Calculated properties

Compound & System & Method & Remark & Energy relative to AbbA BccB stacking [meV per unit cell] & Interlayer spacing between the facing atomic planes [Å] \\
\hline
a parallel bilayer of InSe in AbbA AbbA stacking & at +4% biaxial strain, sites lettered from the bottom, anions in capitals & r2SCAN+rVV10 & not checked against measurements & 108.03 & 3.918 \\